Simulation summary

According to r2SCAN+rVV10, SiHMe3 adsorbed on GaN(0001), with NH2 on three in four of the top Ga atoms and NH3 on the rest (molecular adsorption, coverage 0.95 nm⁻²) (remark: the slab has an unscreened polarization field) has a shortest nonbonded H···H distance between adsorbate and surface of 2.26 Å. At the r2SCAN+rVV10 level, B2H6 adsorbed on Ge(100)-(2×1), with one OH and one H on each dimer, and every OH on the same side of the row (coverage 0.78 per nm², intact) shows a shortest nonbonded H···H distance between adsorbate and surface of 1.83 Å and a largest Δd(B-H) on adsorption of 0.008 Å. At the r2SCAN+rVV10 level, H₂ on CH₃-terminated Si(111), all top-layer Si dangling bonds capped by CH₃ (molecular adsorption, coverage 0.87 nm⁻²) shows a shortest nonbonded H···H distance between adsorbate and surface of 2.73 Å and a largest H-H bond length change upon adsorption of 0.001 Å.